gaseous SnCl3(OCH2CF3)⁻ (doublet, anion of: trichloro(2,2,2-trifluoroethoxo)tin) was studied in ωB97X-D3(BJ), where its minimum center–ligand bond length r(Sn–Cl) equals 2.401 Å, its longest Sn–Cl distance from the central atom to a ligand equals 2.504 Å, its Sn–O distance equals 1.996 Å, its minimum bond angle θ(Cl–Sn–Cl) equals 102 °, its max. bond angle Cl-Sn-Cl equals 151 ° and its smallest chlorine–tin–oxygen angle equals 93 °.

Within RPBE + defect scattering theory, the point defect Al_i in hexagonal intermetallic Al5W [P6322, hexagonal] (remark: not checked against measurements; only the initial slope, as a whole at.% may add far less; may not be converged with the cell's size; a host atom left its site as it relaxed; may depend on the cell's size; another form has nearly the same energy) is found to have a direction-averaged residual resistivity per atomic percent in the dilute limit of 14.5 μΩ cm per at.%.